Computed values

triclinic AgTiPS5 (P-1) by r²SCAN+rVV10 → elastic constant C11 85.3 GPa, elastic constant C12 9.0 GPa, elastic constant C13 12.7 GPa, elastic constant C22 22.4 GPa, elastic constant C23 14.2 GPa, elastic constant C33 37.1 GPa
orthorhombic ordered Ta0.5Nb0.5B2 (Immm) by r2SCAN → Ta 5d PDOS per atom integrated over occupied states 3.9, band center ε_5d − E_F of occupied Ta states -4.95 eV, Nb 4d PDOS per atom integrated over occupied states 4.2, band center ε_4d − E_F of occupied Nb states -4.61 eV, B 2p PDOS per atom integrated over occupied states 2.5, band center ε_2p − E_F of occupied B states -6.52 eV
monoclinic K3CuCd2F9 (C2/m) by r2SCAN → CBM effective mass 7.20 mₑ
hexagonal niobium disulfide (NbS2) (P63mc) by r²SCAN+rVV10 → spontaneous magnetization 0.16 T, spin polarization at the Fermi level -73 %
monoclinic SrCaNiWO6 (Pc) by HSE06 → largest sphere-integrated Ni moment magnitude 1.72 μ_B
Cs2CdH4 (Pnma) by r²SCAN shifted to the HSE06 gap → long-wavelength refractive index 1.76, optical dielectric constant 3.09, refractive index at 589 nm 1.81, static electronic birefringence 0.004, Δn at 589 nm 0.004, Abbe's number 22
tetragonal CaMnFeAs2 (I-4m2) by r2SCAN → magnitude of e²qQ/h at the Mn site 27.4 MHz, highest ν_NQR(Mn) 8.06 MHz, iron electric field gradient (V_zz) 6.78 ×10²¹ V/m², EFG asymmetry parameter η at the Fe site 0.65, arsenic electric field gradient (V_zz) -5.52 ×10²¹ V/m², EFG asymmetry parameter η at the As site 0.43
orthorhombic MoNiPd (Imm2) by r2SCAN → reflectance at a wavelength of 450 nm 67 %, reflectance at a wavelength of 550 nm 63 %, reflectance at a wavelength of 633 nm 60 %, reflectance at a wavelength of 650 nm 60 %
monoclinic Sc2Se2S (C2/m) by r2SCAN → shear modulus 38.5 GPa, E-modulus 93.6 GPa, negative ratio of transverse to axial strain 0.22, density 4.01 g/cm³, bulk modulus B 54.8 GPa, universal anisotropy index A^U 0.12
monoclinic rhodium(III) bromide (RhBr3) (C2/m) by r²SCAN+rVV10 → electron effective mass along a direction 10° from [101] 0.78 mₑ, electron effective mass m_e* along the b direction 1.9 mₑ, electron effective mass along a direction 10° from [10−1] 3.1 mₑ
rhombohedral Na3Y3PdO8 (R-3m) by r2SCAN → effective mass of electrons in the (001) plane 1.0 mₑ, electron effective mass along c 1.5 mₑ
Cu2MnSnTe2S2 (C2) by r2SCAN → Pugh's ductility index (B/G) 2.61, v_l 4.10 km s⁻¹, speed of sound (transverse waves) 2.06 km s⁻¹, mean acoustic wave velocity 2.31 km s⁻¹, Debye temperature T_D 237 K, minimum lattice thermal conductivity κ_min 0.54 W/mK